DFT results

r2SCAN gives V5Cr6MoGe4 (C2) a density of 7.856 g/cm³, a mean distance to the nearest neighbour of 2.379 Å, a lattice constant a of 11.41 Å, a lattice constant b of 6.565 Å, a lattice constant c of 6.573 Å and a β of the conventional cell of 125.1 °.